First-principles data

Crystal & Space group & Functional & Spectral position of the reflectivity minimum [nm] & Reflectivity at the dip [%] \\
\hline
dibismuth tetroxide & I41/amd, #141 & r2SCAN & 660 & 1 \\
strontium yttrium ruthenium silicide (SrYRu2Si2) & P4mm, #99 & r2SCAN & 660 & 38 \\
Zn5Ga3 intermetallic & Cmmm, #65 & r2SCAN & 650 & 82 \\
strontium arsenide (Sr3As) & R-3m, #166 & r2SCAN+rVV10 & 450 & 18 \\
nickel niobium antimonide (Ni2NbSb) & P63/mmc, #194 & r2SCAN & 510 & 51 \\
O5PPt & C2/c, #15 & r2SCAN & 690 & 11 \\
Cu2HgS3SnTe & Cm, #8 & r2SCAN & 430 & 27 \\
Sc4Ni2Rh intermetallic & R-3m, #166 & r2SCAN & 400 & 38 \\
NbAgZn6 intermetallic & P4/mmm, #123 & r2SCAN & 670 & 50 \\
La2ZnGa3Al4 & P-4m2 & r2SCAN & 480 & 57 \\
Cu2GeLa2Si & P-6m2, #187 & r2SCAN & 490 & 38 \\
MgAuZn intermetallic & I4mm, #107 & r2SCAN & 600 & 60 \\
holmium antimonide (Ho4Sb3) & I-43d, #220 & r2SCAN+rVV10 & 570 & 33 \\
lanthanum ruthenium boride (La2Ru5B4) & Fmmm, #69 & r2SCAN & 550 & 43 \\
Y3RhIr2In2Ge & Amm2 & r2SCAN & 600 & 45 \\
TiV6Mn2 intermetallic & C2/m, #12 & r2SCAN & 440 & 57 \\